Calculated properties

| compound | space group | functional | result |
|---|---|---|---|
| Ti2CuIn | I4/mmm | r2SCAN meta-GGA | Ti 3d PDOS at E_F (states/eV/Ti atom) 0.62; Cu 3d PDOS at E_F (states/eV/Cu atom) 0.064; In 5s PDOS at E_F (states/eV/In atom) 0.011; In 5p PDOS at E_F (states/eV/In atom) 0.13 |
| La2Zn3Ge4 | Cmce | r2SCAN meta-GGA | La 5d PDOS at E_F (states/eV/La atom) 0.36; La 4f PDOS at E_F (states/eV/La atom) 0.12; Zn 3d PDOS at E_F (states/eV/Zn atom) 0.018; Ge 4s PDOS at E_F (states/eV/Ge atom) 0.036; Ge 4p PDOS at E_F (states/eV/Ge atom) 0.48 |
| NbPd2Au | Pm | r2SCAN meta-GGA | Nb 4d PDOS at E_F (states/eV/Nb atom) 1.34; Pd 4d PDOS at E_F (states/eV/Pd atom) 0.24; Au 5d PDOS at E_F (states/eV/Au atom) 0.11 |
| BaAl2Sn2 | Pnma | r2SCAN meta-GGA | Ba 5d PDOS at E_F (states/eV/Ba atom) 0.11; Al 3p PDOS at E_F (states/eV/Al atom) 0.067; Sn 5s PDOS at E_F (states/eV/Sn atom) 0.017; Sn 5p PDOS at E_F (states/eV/Sn atom) 0.16 |
| MnPdAu | Cm | r2SCAN meta-GGA | Mn 3d PDOS at E_F (states/eV/Mn atom) 0.25; Pd 4d PDOS at E_F (states/eV/Pd atom) 0.13; Au 5d PDOS at E_F (states/eV/Au atom) 0.053 |
| Co2PtSi2 | P4/mbm | r2SCAN meta-GGA | Co 3d PDOS at E_F (states/eV/Co atom) 0.64; Pt 5d PDOS at E_F (states/eV/Pt atom) 0.38; Si 3p PDOS at E_F (states/eV/Si atom) 0.15 |
| Rh3AuGa2 | P4/mmm | r2SCAN meta-GGA | Rh 4d PDOS at E_F (states/eV/Rh atom) 0.74; Au 5d PDOS at E_F (states/eV/Au atom) 0.21; Ga 4s PDOS at E_F (states/eV/Ga atom) 0.014; Ga 4p PDOS at E_F (states/eV/Ga atom) 0.10 |
| V5Cr3 | P4/mmm | r2SCAN meta-GGA | V 3d PDOS at E_F (states/eV/V atom) 0.91; Cr 3d PDOS at E_F (states/eV/Cr atom) 0.72 |
| InGa3Al | C2/m | r2SCAN meta-GGA | In 5s PDOS at E_F (states/eV/In atom) 0.10; In 5p PDOS at E_F (states/eV/In atom) 0.26; Ga 4s PDOS at E_F (states/eV/Ga atom) 0.087; Ga 4p PDOS at E_F (states/eV/Ga atom) 0.21; Al 3p PDOS at E_F (states/eV/Al atom) 0.20 |
| BiInSbO6 | P42nm | r2SCAN meta-GGA | Bi 6s PDOS at E_F (states/eV/Bi atom) 0.56; Bi 6p PDOS at E_F (states/eV/Bi atom) 0.011; In 5s PDOS at E_F (states/eV/In atom) 0.010; In 5p PDOS at E_F (states/eV/In atom) 0.020; Sb 5s PDOS at E_F (states/eV/Sb atom) 0.017; Sb 5p PDOS at E_F (states/eV/Sb atom) 0.025 |
| TaNbNi4Ir2 | Amm2 | r2SCAN meta-GGA | Ta 5d PDOS at E_F (states/eV/Ta atom) 0.22; Nb 4d PDOS at E_F (states/eV/Nb atom) 0.30; Ni 3d PDOS at E_F (states/eV/Ni atom) 0.31; Ir 5d PDOS at E_F (states/eV/Ir atom) 0.21 |
| Sc8Cu2Au | C2/m | r2SCAN meta-GGA | Sc 3d PDOS at E_F (states/eV/Sc atom) 0.68; Cu 3d PDOS at E_F (states/eV/Cu atom) 0.071; Au 5d PDOS at E_F (states/eV/Au atom) 0.089 |